compound & space group & system & functional & lithium atoms accommodated per host formula unit \\
\hline
cobalt fluoride CoF₄ & R3̄, No. 148 & element: Li & the filling of voids (a learned potential's choice of filling) & 0.33 \\
MoP2O7 & P21 & element: Li & the filling of voids (a learned potential's choice of filling) & 1 \\
CrO2 & C2/m & element: Li & the filling of voids (a learned potential's choice of filling) & 0.33 \\
alpha-VO(SO₄) & P4/n, No. 85 & - & r2SCAN+U+rVV10 & 1 \\
chromium vanadium oxide CrV₂O₇ & P1̄, No. 2 & element: Li & the filling of voids (a learned potential's choice of filling) & 1 \\
CrAs₂O₇ & P2₁, No. 4 & element: Li & the filling of voids (a learned potential's choice of filling) & 1 \\
lithium titanium oxide LiTi₂O₄ & R3̄m, No. 166 & element: Li & the filling of voids (a learned potential's choice of filling) & 1 \\
Er2Cr4O15 & P-3 & element: Li & the filling of voids (a learned potential's choice of filling) & 1 \\